## MoAg (Cmmm, orthorhombic), -1% uniaxial strain along [001]
DFT-PBEsol results
calculated bandgap energy: 0.00 eV

## CaAl2 (I4/mmm)
DFT-PBEsol results
calculated bandgap energy: 0.00 eV

## SnO2 (P3221, trigonal), at 16 GPa
PBE+D3(BJ) results
remark: doubtful: the gap is so narrow that the bands may be crossed or inverted
calculated bandgap energy: 0.10 eV
measured: SnO2 (P42/mnm) at ambient pressure: band gap 3.6 eV (bulk)

## ScN (F-43m), on the lattice of GaN
hybrid DFT (HSE06) results
calculated bandgap energy: 3.53 eV
measured: unstrained ScN (Fm-3m): band gap 0.9 eV

## LuTe (Fm-3m, cubic), on the lattice of LaTe
DFT-PBE results
calculated bandgap energy: 0.00 eV

## In2GaAs3 (P63mc, hexagonal), -0.5% biaxial strain in the (0001) plane
DFT-PBE results
calculated bandgap energy: 0.00 eV

## Ba2TiSnO6 (Pmm2, orthorhombic)
DFT-PBEsol results
calculated bandgap energy: 1.64 eV

## Cs2LiYF6 (Fm-3m, cubic)
rev-vdW-DF2 results
calculated bandgap energy: 8.07 eV

## TiGe (F-43m)
GW (G0W0@LDA) results
remark: doubtful: the step to a band edge, which was taken from another method's bands, may not hold here
calculated bandgap energy: 0.35 eV

## TaNbO5 (P2/m, monoclinic), +2.25% biaxial strain in the (001) plane, other dimensions held
HSE06@PBE results
calculated bandgap energy: 4.27 eV

## GaAlN2 (Pm)
DFT-PBE results
calculated bandgap energy: 2.74 eV

## ScBP2 (Amm2, orthorhombic), at 12 GPa
WC results
calculated bandgap energy: 0.00 eV